Calculations on the Pd7InSb2As2 (001) surface (#12) (15.1 Å slab) with GGA-PBEsol yield a surface energy of 1.25 J/m².